[HSE06 hybrid DFT] Zn2Sc3AlO8 (R-3m): calculated band gap = 5.03 eV